We ran ωB97M-V//PBE0-D3(BJ) on the gas-phase reaction SnPh4 → SnPh3 + Ph (remark: not checked against measurements) and found that its enthalpy of bond dissociation at 298 K is 335.8 kJ mol⁻¹, its Gibbs free energy of reaction at 298 K and 1 bar is 278 kJ mol⁻¹, its Gibbs free energy of reaction at 500 K and 1 bar is 237 kJ mol⁻¹ and its Gibbs free energy of reaction at 700 K and 1 bar is 195 kJ mol⁻¹.
When a defect-free In–O bond near the amorphous Al2O3/bixbyite In2O3(001) heterointerface (0.3 Å into the amorphous Al2O3 from interface 1, total charge 0, reaction: In-O + H2 → In-H + H-O) is calculated with HSE06 + transition-state theory with a kT/h prefactor (remark: one path at one site in one model; the bonds that change differ from those named; not checked against measurements), the log10 of the zero-point-energy-corrected forward reaction frequency in Hz (s⁻¹) at 125 °C is 10.8 and the log10 of the zero-point-energy-corrected forward reaction frequency in Hz (s⁻¹) at 400 °C is 11.9.
We ran r2SCAN+rVV10 on the reaction CF3C2H4SH → C3H4F3S* + H* (by S-H scission) on amorphous Al2O3 with 7.2 OH/nm² (supercell area of 1.11 nm²) (remark: one patch of a glass that a learned potential made; the slab has a lower form) and found that its H–O bond length of the newly formed bond in the product is 0.97 angstrom and its S–Al bond length of the newly formed bond in the product is 2.22 angstrom.
When gaseous GaF (name: gallium monofluoride) is calculated with CCSD(T)//ωB97X-D3(BJ) (remark: not checked against measurements), the adiabatic IP is 10.62 eV.
We ran RPBE//rev-vdW-DF2 on CH3CH2O* dissociation to CH3CHO* + H* at the (111) surface of copper and found that its Ea from the adsorbed reactant is 1.18 eV.
We ran harmonic transition-state theory on rev-vdW-DF2 on the reaction Co(CH3CH(CH3)NCHCHNC(CH3)CH3)(iPr-dad)* → Co(iPr-dad)* + CH3CH(CH3)NCHCHNC(CH3)CH3* on Al/Co-terminated CoAl(110) (iPr-dad: 1,4-diisopropyl-1,4-diazabutadiene) (remark: this method missed its lab check on barriers; the barrier may be far too high, as the path may not begin at the reactant's lowest pose) and found that its base-10 logarithm of the per-site reverse rate constant in s⁻¹ at 300 °C and unit coverages is -3.9.
When an ordered monolayer of the sulfonic acid C12H26O3S (R-SO3H → RSO3* + ½ H2, R = dodecyl) on bare Co(0001) substrate (packing density 3.17 molecules/nm², 1 per supercell) is calculated with rev-vdW-DF2 (remark: not checked against measurements), the average reaction energy per adsorbate (uncoated surface and gas as reference, negative = favourable) is -2.15 eV, the area-normalised energy of reaction between the uncoated substrate and the vapour (negative when exothermic) is -6.8 eV/nm² and the bare-substrate work function is 5.23 eV.
We ran PBEsol ΔSCF on r2SCAN+rVV10 geometries on a surface Mg atom (bonded to 5 O, and to O of the adsorbate; 1.1 Å below the adsorbate-free surface's top heavy atom; one of 3 alike) beside the adsorbed product of the step OH* + MeSO3H → O3SMe* + H2O on hydroxylated (111) surface of MgO with a bridging OH coverage of 13.1 nm⁻² (adsorption density 1.09 nm⁻²) (remark: its lab check passed, but had no case like this; its calibration, in a metal, may not carry over; the product may have lower forms) and found that its Mg 2p3/2 binding energy (referenced to the vacuum level of the adsorbate-free surface, calibrated to one measured line) is 51.62 eV.
We ran DFT-PBEsol on wurtzite GaN with Mg on 12.5% of the cation sites and Mo on 4.17% of the cation sites (stress-free, one quasi-random Ga40Mg6Mo2N48 cell) (remark: not checked against measurements) and found that its static dielectric constant perpendicular to c at fixed strain is 11.48 and its clamped static relative permittivity along the c axis is 13.51.
We ran HSE06-D3(BJ)//r2SCAN+rVV10 on a neutral B atom on C's site in H-covered 4H-SiC(11-20) (1.07 nm² cell) (remark: r2SCAN+rVV10 missed its lab check) and found that its segregation energy from the fifth atomic layer to the top atomic layer (negative if favourable) is -0.30 eV, its segregation energy from the fifth atomic layer to the second atomic layer (negative if favourable) is -0.09 eV, its total-energy difference E3 − E5 for segregation from the fifth to the third atomic layer is -0.03 eV, its segregation energy from the fifth atomic layer to the fourth atomic layer (negative if favourable) is -0.03 eV and its segregation energy from the fifth atomic layer to the top atomic layer, with that site's H gone to the gas as ½ H2 (negative if favourable) is 0.17 eV.
We ran r2SCAN + SOC on Ba3Pb5 [Cmcm] (r2SCAN structure, axes b < a < c) and found that its a-axis ρ₀λ figure of merit in the constant-mean-free-path approximation is 61.6 ×10⁻¹⁶ Ω m², its ρλ along the b axis at constant λ is 44.1 ×10⁻¹⁶ Ω m², its resistivity–mean free path product for transport along c, constant-λ approximation is 57.0 ×10⁻¹⁶ Ω m² and its ρ×λ figure of merit (constant mean free path, from the isotropic average of the conductivity tensor) is 53.2 ×10⁻¹⁶ Ω m².
We ran HSE06 on r2SCAN geometries on an O atom (bonded to 2 In and 1 Zn; 3.92 Å from the defect) at an O vacancy holding two H (charge +2; as one H on metal and a hydroxyl; the missing O was bonded to 1 In, 1 Ga and 2 Zn; nearest metals Ga at 1.8 Å, Zn at 2.1 Å, In at 2.5 Å, Zn at 2.9 Å and Zn at 3.5 Å) in amorphous In-Ga-Zn oxide (In:Ga:Zn = 4:2:3) (remark: such values missed their lab check; a learned potential made the glass) and found that its nuclear quadrupole coupling constant C_Q of ¹⁷O is 5.65 MHz.